DFT results

| Crystal | Case | Theory | Remark | Result |
|---|---|---|---|---|
| the reaction MoCp(CO)2* → MoCp(CO)* + CO* on Mo(321) | - | optB88-vdW//rev-vdW-DF2 | this method puts whole depositions too far uphill | reaction energy with each species adsorbed separately -0.35 eV |
| amorphous TiO2 with 4.1 OH per nm² | reaction O-H* + Ru(EtCp)2 → O-Ru(EtCp)* + EtCpH (Ru(EtCp)2 = bis(ethylcyclopentadienyl)ruthenium) at a full inhibitor layer of 3-hexyne (bound by hexyne + H* → C6H11*; 2.7 per nm²), less one molecule per cell,, 1.46 nm² cell | optB88-vdW//r2SCAN+rVV10 | not checked against measurements; one patch of a glass that a learned potential made | reaction energy before product desorption, relative to the separated reactants -0.47 eV |
| amorphous SiO2 surface with an OH density of 4.1 nm⁻² | etch step (*O)3Si(OH) + HCl(g) + H2O(g) → (*O)3SiCl + H2O(g) + H2O(g) (HCl replacing OH, with H2O as the proton's relay), at a site where one Si atom starts bonded to O at 1.59, O at 1.61, O at 1.64, O at 1.65 Å, 1.45 nm² cell | RPBE//r2SCAN+rVV10 | not checked against measurements; one patch of a glass that a learned potential made; one site of one small amorphous model; the surface is metastable, as it has a lower form | net reaction energy including product desorption, relative to the separated reactants 0.48 eV; best-site net reaction energy including product desorption, relative to the separated reactants 0.35 eV; reaction energy from the separated reactants to the adsorbed products, before desorption 0.48 eV; energy change on desorption of both gaseous products 0.00 eV |
| CH3C(CH)CHC(CH2)CH3* → CH3C(C)CHC(CH2)CH3* + H* on Ru(0001) | - | RPBE//rev-vdW-DF2 | not checked against measurements | reaction energy with each species adsorbed separately -0.41 eV |
| *CH3CCH → *CH3C + *CH on the Si-terminated (111) facet of C54-TiSi2 | - | RPBE//rev-vdW-DF2 | not checked against measurements | reaction energy with each species adsorbed separately 0.72 eV |
| the reaction CHCHCHCHC* + O* → CCHCHCHC* + OH* on Ir(211) | - | r2SCAN+rVV10//rev-vdW-DF2 | not checked against measurements | reaction energy with each species adsorbed separately -0.02 eV |
| bare amorphous Al2O3 surface | reaction MoCl5 → MoCl4* + Cl*, 1.11 nm² cell | r2SCAN+rVV10 | not checked against measurements; one patch of a glass that a learned potential made | reaction energy before product desorption, relative to the separated reactants -3.22 eV |
| AlN(10-10), with one NH2 on each top Al and one H on each top N | reaction N-H* + N-AlMe2* → (N)2AlMe* + CH4 (later ligand exchange; following N-H* + AlMe3 → N-AlMe2* + CH4; the grafted Al is bonded to one N and one NH2 of the surface), 0.93 nm² cell | r2SCAN+rVV10 | not checked against measurements | energy change of reaction, final state = separated products 0.71 eV; overall reaction energy to separated products, best site found 0.33 eV; reaction energy, final state = products on the surface before desorption 0.58 eV; desorption energy E_des (gaseous product) 0.13 eV |
| bond scission of adsorbed Ta(CO)4 that gives Ta(CO)3* and CO* on the Al-terminated (110) surface of Al3Ta | - | rev-vdW-DF2 | this method puts whole depositions too far uphill | reaction energy with each species adsorbed separately 0.18 eV |
| the reaction cyclo[CCCHCHCHCH]* → cyclo[CCCCHCHCH]* + H* on Si-terminated tetragonal WSi2(112) | - | r2SCAN+rVV10//rev-vdW-DF2 | not checked against measurements | reaction energy with each species adsorbed separately -0.37 eV |
| bare W(110) slab | reaction Hf(NMe2)4 → Hf(NMe2)3* + NMe2* (Hf(NMe2)4 = tetrakis(dimethylamido)hafnium) at a full inhibitor layer of butanal (bound by butanal → C4H7O* + ½ H2; 4.0 per nm²), 1.48 nm² cell | rev-vdW-DF2//r2SCAN+rVV10 | not checked against measurements; the inhibitors move aside, over an unknown barrier | reaction energy before product desorption, relative to the separated reactants 0.79 eV |
| ZrO2 (amorphous) | reaction Zr-O + H2 → Zr-H + H-O of one molecule with one Zr-O bond, at one 2.07 Å bond picked for a low transition state, with the attacked Zr bonded to 6 O, and the leaving O to 3 Zr at angles of 126° and 129° to the bond | rev-vdW-DF2 on r2SCAN+rVV10 geometries | the same calculation in r2SCAN+rVV10 missed its lab check on reaction energies; a learned potential made the glass; other bonds change too; the search is unsure in glasses with a metal; the attacked bond doesn't fully break | ΔrE relative to the infinitely separated molecule and glass, negative if exoergic 0.60 eV |
| the reaction MoCl2* → MoCl* + Cl* on Mo/Si-terminated tetragonal MoSi2(110) | - | optB88-vdW//rev-vdW-DF2 | this method puts whole depositions too far uphill | reaction energy with each species adsorbed separately 0.52 eV |
| amorphous HfO2 surface with an OH density of 6.7 nm⁻² | reaction Hf(NMe2)4 → Hf(NMe2)3* + NMe2* (Hf(NMe2)4 = tetrakis(dimethylamido)hafnium), 1.19 nm² cell | HSE06-D3(BJ)//r2SCAN+rVV10 | not checked against measurements; one patch of a glass that a learned potential made | reaction energy before product desorption, relative to the separated reactants -1.33 eV |
| clean Si(001) 2×1 | reaction BH3(g) → BH2* + H* (dissociative adsorption; BH2 goes to the As atom and H to the Si atom) at the two atoms of one dimer (bare Si and bare As), 2.36 nm² cell | HSE06-D3(BJ)//r2SCAN+rVV10 | not checked against measurements; its electronic state is in doubt; other bonds change too | E_rxn (product vs. separated reactants) -1.66 eV |
| the reaction AlClI3* → AlClI2* + I* on Al-terminated γ-TiAl(110) | - | r2SCAN+rVV10//rev-vdW-DF2 | this method puts whole depositions too far uphill; a bond is so stretched that an adsorbate may be little more than its pieces; the slab's lower magnetic state isn't used | reaction energy with each species adsorbed separately -0.80 eV |
| bond scission in adsorbed CH4 yielding CH3* + H* on the Ni/Si termination of NiSi(010) (Miller indices for b < a < c) | - | r2SCAN+rVV10//rev-vdW-DF2 | not checked against measurements | reaction energy with each species adsorbed separately -0.83 eV |
| reaction Mo(N(CH3)2)* → Mo* + N(CH3)2* on Mo/N-terminated β-Mo2N(001) | - | r2SCAN+rVV10//rev-vdW-DF2 | this method puts whole depositions too far uphill | reaction energy with each species adsorbed separately 0.64 eV |
| the reaction CoO(Me-amd)* → Co(Me-amd)* + O* on Co(0001) | Me-amd: N,N'-dimethylacetamidinate | optB88-vdW//rev-vdW-DF2 | this method puts whole depositions too far uphill | reaction energy with each species adsorbed separately 0.17 eV |
| bare TiN(100) | reaction [C2H5O]* + Mo(PhEt)2 → [C2H5O]Mo(PhEt)* + PhEt (Mo(PhEt)2 = bis(ethylbenzene)molybdenum) at a full inhibitor layer of ethanol (bound by EtOH → C2H5O* + ½ H2; 6.7 per nm²), less one molecule per cell,, 1.78 nm² cell | rev-vdW-DF2//r2SCAN+rVV10 | not checked against measurements | reaction energy before product desorption, relative to the separated reactants 1.32 eV |
| otherwise clean silicon (001)-(2×1) surface | reaction I* + H* → HI(g) (recombinative desorption) at neighbouring atoms of two dimers in one row (Ge-I and Ge-H), 2.36 nm² cell | HSE06-D3(BJ)//r2SCAN+rVV10 | not checked against measurements; a state with two lone dangling bonds may have a lower, spin-polarized form | energy change of reaction, final state = separated products 2.19 eV |
| HI_ads → H_ads + I_ads on NbSi2(10-12), Si-terminated | - | r2SCAN+rVV10//rev-vdW-DF2 | not checked against measurements | reaction energy with each species adsorbed separately -1.95 eV |
| reaction Si2H6* → 2 SiH3* on Si-terminated CoSi2(111) precovered with 3.6 CO per nm² | 1.12 nm² cell | optB88-vdW//rev-vdW-DF2 | not checked against measurements | reaction energy with each species adsorbed separately -0.66 eV |
| bare Cu(111) slab | reaction Hf(NEtMe)4 → Hf(NEtMe)3* + NEtMe* (Hf(NEtMe)4 = tetrakis(ethylmethylamido)hafnium) at a full inhibitor layer of butanethiol (bound by BuSH → C4H9S* + ½ H2; 6.1 per nm²), 1.48 nm² cell | rev-vdW-DF2//r2SCAN+rVV10 | not checked against measurements; a product has no bond to the surface, and might desorb; a surface atom is drawn up, over an unknown barrier; includes a rearrangement of the surface | reaction energy before product desorption, relative to the separated reactants 1.38 eV |